* Cs2TlSb in P21/m, no. 11: rSCAN (remark: doubtful: it includes the strain energy of another functional's geometry) enthalpy of formation -0.43 eV atom⁻¹